Q: What does r²SCAN give for CaNi2B (P6_222, No. 180)?
A: The imaginary part of the interband dielectric function at 0.5 eV is 67, the imaginary part of the interband dielectric function at 0.75 eV is 36, the imaginary part of the interband dielectric function at 1 eV is 42, the imaginary part of the interband dielectric function at 1.25 eV is 43, the imaginary part of the interband dielectric function at 1.5 eV is 28 and the imaginary part of the interband dielectric function at 2 eV is 18.

Q: What does r2SCAN+U give for Li2Ni3O6 (P-1, No. 2)?
A: The energy offset ΔE to the next same-spin valence band is 0.17 eV.

Q: What does r2SCAN+rVV10 give for RbI2Br (Pnma)?
A: The electric field gradient (EFG) V_zz at rubidium nuclei is -0.74 ×10²¹ V/m², the EFG asymmetry parameter η at the Rb site is 0.31, the unsigned quadrupole coupling constant (QCC) of Rb is 2.38 MHz, the highest ν_NQR(Rb) is 1.21 MHz, the electric field gradient (EFG) V_zz at bromine nuclei is 30.4 ×10²¹ V/m² and the EFG asymmetry parameter η at the Br site is 0.04.

Task: estimate the r2SCAN+U result for Cs4PuO5 (I4, No. 79).
Answer: E above hull 11 meV atom⁻¹ and crystallographic density D_x 5.85 g/cm3